Simulation summary

We ran PBE+D3(BJ) on a sheet of CuI (P3m1) (1 layer) and found that its cleavage energy is 0.33 J/m2.

When a (11-20)-oriented CdHgS<sub>4</sub>Zn<sub>2</sub> surface (P3m1) (8.0 Å thick) is calculated with DFT-PBE, the IP is 5.99 eV.

We ran DFT-PBEsol on a neutral Ga vacancy (site 3 of 4) in AlGa<sub>4</sub>InP<sub>6</sub> (P1) (24-atom host supercell) and found that its average outward relaxation of the first-neighbor shell around the defect is -0.114 Å and its largest displacement magnitude among host-lattice atoms is 0.244 Å.

When Nb<sub>5</sub>Sn<sub>2</sub>V (P-4m2) is calculated with DFT-PBE, the density is 8.557 g cm⁻³, the average nearest-neighbor distance is 2.690 Å, the a-axis length is 5.263 Å, the unit-cell parameter c is 5.275 Å, the mean V–neighbor distance (14 nearest neighbors) is 3.057 Å and the mean Nb–neighbor distance (14 nearest neighbors) is 3.061 Å.